{"formula": "CaMnP2", "sg": "P21/m", "xc": "DFT (r2SCAN)", "net magnetization [μ_B/atom]": 0.00}
{"formula": "YIr2Ga3", "sg": "P6/mmm", "xc": "DFT (r2SCAN)", "mean atomic volume [Å3/atom]": 17.3}